Simulation summary

* CoIr2In3 in P-3m1: HSEsol magnetic moment per atom 0.27 μB/atom